Computed values

rev-vdW-DF2 predicts that CH3Cl* dissociation to CH3* + Cl* at the (111) surface of copper has a breaking C-Cl bond distance at the TS of 2.55 angstrom, a TS imaginary mode frequency with a frozen slab (absolute value) of 205 cm^-1, a net QTAIM charge on the adsorbate in the transition state of -0.36 e and a ZPE(TS) − ZPE(reactant state) of -0.13 eV.